First-principles data

Task: estimate the PBE0 result for copper scandium aluminum oxide (Cu3ScAl2O6) [C2/m] (remark: doubtful: it includes the strain energy of another functional's geometry).
Answer: alloy formation enthalpy from the R-3m parent compounds CuAlO2 and CuScO2 35.85 meV/atom